Crystal, System, Method, Remark, Electronic energy of the product complex relative to the separated reactants [kJ/mol]
F⁻ attack on a Si(GeH3)(OH)2-GeH3 cluster representing SiGe with Si–Ge bond rupture in aqueous medium, "4 additional explicit water molecules, 1 M etchant, associative mechanism", ωB97M-V/SMD//B3LYP-D4, this method missed its lab check, -131.6
the aqueous cleavage of the Si-Si bond of SiF3-SiH(SiH3)2 (a cluster model of silicon) by F⁻, "3 further explicit waters, etchant at 1 mol/L, associative path", ωB97M-V/SMD//B3LYP-D4, this method missed its lab check, -197.9
the aqueous cleavage of the In-O bond of In(OH)2(H2O)-OSi(OH)3 (a cluster model of a silicate of In) by HCl, "3 further explicit waters, etchant at 1 mol/L, its parts already together, a path on which the metal first binds the new group", ωB97M-V/SMD//B3LYP-D4, "this method missed its lab check; includes the metal's uptake of water; the metal may hold too few waters; forms with a further bridge, which can be much lower, were left out", -144.5
"aqueous cleavage of the Si-Ge bond of Si(OH)2-Ge on an edge of a ten-atom cage cut from silicon and capped with H, as on a (100) face, with Si elsewhere (a cluster model of SiGe) by OH⁻", "3 additional explicit water molecules, 1 M etchant, associative mechanism", ωB97M-V/SMD//B3LYP-D4, this method missed its lab check, -160.5
Si-O cleavage by aqueous HF/H3PO4 in a Si(OH)2F-OSiH3 cluster representing SiO2, "extra explicit H2O: 3, etchant: 1 mol/L, preassociated, mechanism: associative", ωB97M-V/SMD//B3LYP-D4, this method missed its lab check, -38.9
wet-etch scission of the Si-Si bond of the Si-rich SiN_x model cluster Si(NH2)3-SiH3 by OH⁻, "3 additional explicit water molecules, 1 M etchant, associative mechanism", ωB97M-V/SMD//B3LYP-D4, this method missed its lab check, -166.2
"low-k OSG Si-O scission by HF with HCl (aqueous, cluster model Si(CH3)(OH)2-OSi(OH)3)", "extra explicit H2O: 3, etchant: 1 mol/L, preassociated, mechanism: associative", ωB97M-V/SMD//B3LYP-D4, this method missed its lab check, -81.0
aqueous cleavage of the Si-N bond of Si(OSiH3)(NH2)2-NHSiH3 (a cluster model of silicon oxynitride) by HO2⁻ (keeping its O-O bond), "3 additional explicit water molecules, 1 M etchant, associative mechanism", ωB97M-V/SMD//B3LYP-D4, this method missed its lab check, -63.3